Calculated properties

* rhombohedral TaNb₂C₃ (R32, no. 155): PET-MAD-S 1.6 (machine-learned potential) ΔHf -0.34 eV per atom
* monoclinic InGa₃P₂Sb₂ (Cm, no. 8): SevenNet-0 (machine-learned potential) ΔHf -0.20 eV per atom
* tetragonal SnO, two-dimensional (2D) nanosheet, 1-layer: SevenNet-0 (machine-learned potential) (remark: doubtful: it includes the strain energy of another functional's geometry) ΔHf -1.30 eV per atom
* layered alpha-LiAlO₂: SevenNet-0+D3(BJ) (machine-learned potential) ΔHf -2.87 eV per atom; vs expt.: LiAlO2 (γ, P41212): formation enthalpy -1188.7 kJ/mol (298.15 K, solution calorimetry)
* monoclinic Ag₂Mg₄Ga₂Se₇S (Pm, no. 6): PET-MAD-S 1.6 (machine-learned potential) ΔHf -1.02 eV per atom
* trigonal Cu₄InGa₃O₈ (P-3m1, no. 164): DFT-r2SCAN (remark: doubtful: it includes the strain energy of another functional's geometry) ΔHf -1.45 eV per atom
* orthorhombic NbTiO₄ (Cmmm, no. 65): SevenNet-l3i5 (machine-learned potential) ΔHf -2.71 eV per atom
* monoclinic Hg₄SeTe₂S (Pm, no. 6): DFT-r2SCAN (remark: doubtful: it includes the strain energy of another functional's geometry) ΔHf -0.23 eV per atom